Calculated properties

| Compound | Space group | Case | Method | Remark | Result | measured |
|---|---|---|---|---|---|---|
| ZnCo₂Ti | I4/mmm | - | r²SCAN | - | volume per atom 12 Å³/atom | - |
| WNi | I41/amd | - | r²SCAN | - | ΔEf 0.2 eV atom⁻¹ | - |
| Ba2ZnUO6 | Fm-3m | (111) surface, another cut | r²SCAN | may be polar | surface energy 1.4 J/m2 | - |
| LiMgGaAlPbBi | Pm | - | r²SCAN | - | net magnetic moment μ 0.0 μB/atom | - |
| epidote (Ca₂FeAl₂Si₃O₁₃H) | - | - | r²SCAN+U | - | modulus of rigidity 65 GPa; Young's modulus E 165 GPa | - |
| Hf₃P₂S₃ | Pnma | - | a learned potential, on a structure that the potential relaxed and DFT didn't | - | volume of the MLFF-optimized structure without DFT optimization 18.02 Å³/atom; MLIP formation energy (MLIP-relaxed structure, no DFT relaxation) -1.398 eV atom⁻¹; ML-potential decomposition energy (negative if stable, structure relaxed by the potential and not by DFT) 187 meV per atom | - |
| B27 FeB | - | (211) face | r²SCAN | - | work function 4.8 eV | FeB (Pnma): work function 3.6 eV |
| BeLu₂O₄ | I4̄2d | - | r²SCAN | - | crystal density 8.15 g/cm³; energy above the lowest-energy combination of other phases 117 meV per atom; cohesive energy per atom 6.89 eV atom⁻¹ | - |
| ZrHfNi₂S₆ | P3m1 | - | r²SCAN+rVV10 | - | ΔEf -1.2 eV atom⁻¹ | - |
| Y₅Si₂ | Pmc2₁ | - | r²SCAN | - | crystal density 4.34 g/cm³; energy above the lowest-energy combination of other phases 37 meV per atom; cohesive energy per atom 4.84 eV atom⁻¹; D(EF) 0.49 per eV per atom | - |
| Ba2As | I4/mmm | (211) surface | r²SCAN+rVV10 | - | surface energy 0.5 J/m2 | - |
| Ba3YInSb4 | Pnma | - | PET-MAD, harmonic, on a structure that the potential relaxed and DFT didn't | - | MLIP-predicted lowest ω_opt(Γ) (< 0 if imaginary) 25 cm⁻¹; highest Γ-point phonon frequency without LO-TO splitting (machine-learning potential) 183 cm⁻¹; lowest cell-doubling zone-boundary phonon frequency (MLIP, imaginary modes shown as negative) 14 cm⁻¹; largest imaginary phonon frequency from a machine-learning potential (given as negative, 0 if none) 0 cm⁻¹; maximum phonon frequency (machine-learning potential) 183 cm⁻¹; mean phonon frequency ⟨ω⟩ (MLIP) 94 cm⁻¹ | - |